When Pb substituting for Al (next to 8 Al and 6 Mo) in Mo4Al3 (I4/mmm) (1 in 15) is calculated with PET-OMAD-S (machine-learned potential), the substitution energy E_sub is 2.1 eV.